Computed values

Y₂ScInN₄ (Pmmm, No. 47)
functional: TPSS
hole mass (harmonic mean over directions): 0.337 m_e

HgZnS₂ (P3m1, No. 156)
functional: PBEsol
volume: 22 Å³/atom